{"compound": "ThCuSi", "space_group": "P6̄m2", "method": "r2SCAN", "ΔEf [eV/atom]": -0.68}
{"compound": "SrBiFeO₄", "space_group": "P2₁/m", "method": "r²SCAN+U", "ΔEf [eV/atom]": -1.94}